HSE06+D3(BJ) run on C₆H₈N₂S₂ (No. 14), pressurized to 4.5 GPa finished: atomic volume = 8.6 Å³/atom